First-principles data

With r²SCAN on HSE06 geometries, we obtain for a Ga atom occupying a Hf lattice site paired with an Y atom occupying a Hf lattice site in ordered Hf0.5Zr0.5O2 (No. 7) (polar orthorhombic phase, Hf and Zr in alternate (001) planes, charge -1, spin 1/2, about C1 symmetry, nucleus: Zr with 7 O at 2.02 to 2.27 Å, 2.27 Å from the atom with the most spin) (remark: a lower, rearranged state exists; the isotropic part is numerically unsure by about 3 MHz; the isotropic part lacks core polarization; in a test radical the isotropic part was over 25% off the all-electron value) a ⁹¹Zr isotropic hyperfine coupling constant of 5.39 MHz.
With DD-PBE0 on HSE06 geometries, we obtain for a Ga atom occupying a Zr lattice site paired with a Si atom occupying a Zr lattice site in m-zirconium oxide (charge 0, spin 1/2, about C1 symmetry, nucleus: Zr with 7 O at 2.04 to 2.36 Å, 2.16 Å from the atom with the most spin) (remark: a lower, rearranged state exists; the isotropic part is numerically unsure by about 3 MHz; the isotropic part lacks core polarization) a ⁹¹Zr isotropic hyperfine coupling constant of 7.88 MHz.